pristine TiN (100) facet, surface Ti atom (bonded to 5 N, and to Cl of the adsorbate; 0.1 Å below the adsorbate-free surface's top heavy atom; one of 3 alike) beside the adsorbed product of the step ZrCl4 → ZrCl3* + Cl*, adsorbed at a surface density of 0.86 × 10¹⁴ per cm² by PBEsol ΔSCF on r2SCAN+rVV10 geometries (remark: its lab check passed, but had no case like this; the product may have lower forms) => titanium 2p3/2 core-electron binding energy shift (ΔCEBE) from the same level in the substrate 0.05 eV
bare anatase TiO2(101), surface Ti atom (bonded to 5 O, and to O of the adsorbate; 0.7 Å below the adsorbate-free surface's top heavy atom; one of 3 alike) beside the adsorbed product of the step Ti(OiPr)4 → Ti(OiPr)3* + OiPr*, coverage 0.86 per nm² by r2SCAN ΔSCF on r2SCAN+rVV10 geometries (remark: its lab check passed, but had no case like this; the product may have lower forms; less sure for a transition metal in a compound) => titanium 2p3/2 core-electron binding energy shift (ΔCEBE) from the same level in the substrate -0.07 eV, initial-state component of the Ti 2p3/2 binding energy shift with respect to the substrate line -0.13 eV, final-state relaxation term in BE(Ti 2p3/2) − BE(substrate Ti 2p3/2) 0.06 eV